compound; space group; method; frequency of the highest polar LO mode [cm^-1]
CaMg₂(PO₄)₂; No. 147; DFT (r2SCAN); 1267
VCoGe; F-43m; DFT (r2SCAN); 378
Li2C2O4; P21/c; DFT (r2SCAN); 1785
La₂SiO₄Te; No. 57; DFT (r2SCAN); 947
monoclinic BaSi₂O₅; -; DFT (r2SCAN); 1182
BaTi6O13; P-1; DFT (r2SCAN); 864
MnPd₃O₆; No. 65; PBEsol+U; 702
Co(H₃PO₄)₂(H₂PO₄)₂; No. 2; r2SCAN+U+rVV10 and HSE06; 3485
MgZn₂WO₆; No. 146; DFT (r2SCAN); 847
Y₄Te₂SeS₄; No. 12; r2SCAN and r2SCAN+rVV10; 325
ZnGaPS; No. 160; DFT (r2SCAN); 403
C₅H₁₂CdCl₃N; No. 9; r2SCAN and r2SCAN+rVV10; 3355
ZnSb2O6; P42/mnm; DFT (r2SCAN); 790
La3Bi5O12; I-43m; DFT (r2SCAN); 631
MnN₄H₈Cl₂; No. 12; r2SCAN+rVV10 and HSE06; 3471
BaLaAuTeSe₂; No. 63; r2SCAN and r2SCAN+rVV10; 181
SbF₅; No. 15; r2SCAN and r2SCAN+rVV10; 749
scheelite-type RbIO₄; -; DFT (r2SCAN); 884
Ba₂Lu₂O₅; No. 46; DFT (r2SCAN); 657
BaMg₂S₃; No. 71; DFT (r2SCAN); 418
MnGaO3; Cmcm; r2SCAN+U and HSE06; 759
K₂C₃O₃N₃H; No. 63; DFT (r2SCAN); 3386
Cu₂B₂SeS₃; No. 5; DFT (r2SCAN); 669
C₂H₂O₄Pb; No. 19; r2SCAN and r2SCAN+rVV10; 3033